Computed values

gallium monoarsenide, arsenic–gallium divacancy (Vac_As–Vac_Ga), charge -1, spin 1/2, about Cs symmetry, nucleus: As with 4 Ga at 2.44 to 2.49 Å, 2.47 Å from the atom with the most spin, mean of 2 alike / r2SCAN on HSE06 geometries (remark: this charge is never the stable one; the isotropic part lacks core polarization; in a test radical the isotropic part was over 25% off the all-electron value) / isotropic ⁷⁵As hyperfine coupling a: 46.2 MHz / axial ⁷⁵As hyperfine coupling b (A∥ = a + 2b): 13.2 MHz
beta-trisilicon tetranitride, arsenic dopant on a nitrogen site (As_N), charge -3, spin 1/2, on the N site with 3 Si at a mean 1.74 Å, about C1 symmetry, nucleus: As with 2 Si at 2.28 to 2.33 Å, part of the defect and with the most spin / r2SCAN on HSE06 geometries (remark: this charge is never the stable one; the isotropic part lacks core polarization; in a test radical the isotropic part was over 25% off the all-electron value) / isotropic ⁷⁵As hyperfine coupling a: -45.4 MHz / axial ⁷⁵As hyperfine coupling b (A∥ = a + 2b): 100 MHz
corundum (aluminum(III) oxide), arsenic dopant on an aluminum site (As_Al), charge -1, spin 1/2, about C3 symmetry, nucleus: As with 3 O at 1.98 Å, part of the defect and with the most spin / PBEsol on HSE06 geometries (remark: the isotropic part lacks core polarization; in a test radical the isotropic part was over 25% off the all-electron value) / isotropic ⁷⁵As hyperfine coupling a: -195 MHz / axial ⁷⁵As hyperfine coupling b (A∥ = a + 2b): 309 MHz
low quartz (silicon(IV) oxide), arsenic–nitrogen defect pair (As_Si–N_O), charge +1, spin 1/2, about C1 symmetry, nucleus: As with 3 O at 1.68 Å and 1 N at 1.76 Å, part of the defect, 1.76 Å from the atom with the most spin / DD-PBE0 on HSE06 geometries (remark: the isotropic part lacks core polarization) / isotropic ⁷⁵As hyperfine coupling a: -136 MHz / axial ⁷⁵As hyperfine coupling b (A∥ = a + 2b): -4.54 MHz
zinc monoxide, arsenic dopant on a zinc site (As_Zn), charge +2, spin 1/2, about C3v symmetry, nucleus: As with 4 O at 1.79 to 1.86 Å, part of the defect and with the most spin / r2SCAN on HSE06 geometries (remark: this charge is never the stable one; the isotropic part lacks core polarization; in a test radical the isotropic part was over 25% off the all-electron value) / isotropic ⁷⁵As hyperfine coupling a: 4329 MHz / axial ⁷⁵As hyperfine coupling b (A∥ = a + 2b): 22.3 MHz
elemental silicon, arsenic–nitrogen defect pair (As_Si–N_i), charge +1, spin 1/2, about C1 symmetry, nucleus: As with 4 Si at 2.40 to 2.42 Å, part of the defect, 4.57 Å from the atom with the most spin / HSE (remark: this charge is never the stable one; rough, as it's sensitive to the k-mesh; the isotropic part lacks core polarization; in a test radical the isotropic part was over 25% off the all-electron value) / isotropic ⁷⁵As hyperfine coupling a: 3.42 MHz / axial ⁷⁵As hyperfine coupling b (A∥ = a + 2b): 1.92 MHz
4H-carborundum in P6_3mc, arsenic–oxygen defect pair (As_Si–O_C), 4H polytype, charge +2, spin 1/2, on the hexagonal site of C and the quasi-cubic site of Si, about Cs symmetry, nucleus: As with 3 C at 1.90 Å, part of the defect and with the most spin / PBEsol on HSE06 geometries (remark: the isotropic part lacks core polarization; in a test radical the isotropic part was over 25% off the all-electron value) / isotropic ⁷⁵As hyperfine coupling a: 857 MHz / axial ⁷⁵As hyperfine coupling b (A∥ = a + 2b): 168 MHz